Calculated properties

Ga2In2S3Se (Cm), 2D sheet, 1-layer by HSE06@PBE => theoretical min. direct gap 2.879 eV
Al2Ga2NP3 (Cm), (010)-oriented surface, 3.7 Å thin film by WC => theoretical min. direct gap 2.486 eV
Mg2V2O7 (magnesium pyrovanadate) (P-1), point defect As_O (site 2 of 7), x_As = 3.57% by revM11 (remark: doubtful) => theoretical largest gap near EF 7.367 eV
Ta2SrBa3O9 (P63/m), point defect V_Ba^× (12-fold site), periodic cell with 30 atoms by LDA (remark: doubtful: the moment doesn't fit the electron count, so bands are partly filled on this k-mesh) => total magnetic moment per cell 1.691 Bohr magnetons, largest local magnetic moment (spin contribution) 0.504 Bohr magnetons
fergusonite YNbO4 (C2/c), Ru substituting for Y, 1 in 4 by r2SCAN => total magnetic moment per cell 5 Bohr magnetons, largest local magnetic moment (spin contribution) 3.620 Bohr magnetons
Fr3Cu2AgSb2 (C2/m) by N12 => hole effective mass (harmonic mean over directions) 0.662 m_0, modulus of rigidity (Hill average) 6.16 GPa, Young's modulus (Voigt–Reuss–Hill average) 16.30 GPa, Poisson's ratio (Voigt–Reuss–Hill average) 0.323, polycrystalline longitudinal sound velocity 1.900 km s⁻¹, S-wave velocity of the polycrystalline material 0.972 km s⁻¹
Al3In2P2As3 (C2), (100)-oriented surface, 4.5 Å thin film by PET-OMAD-S (machine-learned potential) => γ_surf 1.05 J m-2
PbSr4Se5 (I4/m), (100)-oriented surface, 9.8 Å thin film by HSE06 => electron affinity 2.01 eV
LaYGa2Al2 (P-3m1), (11-20) surface, 4.3 Å film by HSE06 => DOS near EF (about ±0.2 eV) 0.330 states/eV per atom
Co2La4Mg3 (P2/m), point defect V_La^× (15-fold site), periodic cell with 36 atoms by r2SCAN => average outward displacement of the defect's nearest neighbors 0.087 Å, maximum host-atom displacement Δr_max 0.989 Å
Sr3Na3AsPSb (P-6) by r2SCAN => volume 27.9 Å³ per atom
ZrPd2Si2 (I4/mmm) by MACE-MPA-0 (machine-learned potential) => volume 15.8 Å³ per atom